Calculated properties

HSE06 on r²SCAN geometries run on a-InGaZnO4 (cooling rate 3 K/ps), Ga atom (neighbours O at 1.87, 1.88, 1.89, 1.96 and 1.98 Å; nearest metal Zn at 2.82 Å; 4.97 Å from the defect) at an O vacancy (charge +1; the missing O was bonded to 2 Ga and 2 Zn; nearest metals Ga at 1.8 Å, Zn at 2.0 Å, Zn at 2.3 Å, Ga at 2.4 Å and Ga at 3.6 Å) (remark: a learned potential made the glass; this form is never the stable one in HSE06) finished: N_s↑ − N_s↓ in the atom's PAW sphere = 0.003 electrons, spin-up minus spin-down p occupancy of the atom's PAW sphere = 0.004 electrons, d-projected spin population within the atomic PAW sphere = 0.002 electrons